Simulation summary

Within revTPSS, a sheet of SnGeBi4Te8 (+3.6% biaxial strain in its plane) is found to have an electron affinity of 4.8 eV.
A 2D sheet of OS2Sb2 (+2.4% uniaxial strain in its plane, at right angles to a shortest lattice vector) was studied in PBEsol+D3, where its electron affinity equals 3.5 eV.
A sheet of WSSe (+2% uniaxial strain along a shortest lattice vector) was studied in WC, where its electron affinity equals 3.9 eV.
A sheet of Bi2S3 (on the lattice of Bi2Se3) was studied in DFT-LDA, where its electron affinity equals 5.9 eV.
Within GGA-PBEsol, a 2D sheet of Ge2SbScSe5 (-2% biaxial strain in its plane) (remark: doubtful) is found to have an electron affinity of 4.0 eV.
Within rev-vdW-DF2, a 2D sheet of InSbSe3 (remark: doubtful) is found to have an electron affinity of 4.8 eV.
Within DFT-LDA, a 2D sheet of HfSe2 (-0.8% biaxial strain in its plane) is found to have an electron affinity of 5.3 eV.
Within GGA-PBE, a sheet of GeSb2SeTe3 (remark: doubtful) is found to have an electron affinity of 4.2 eV.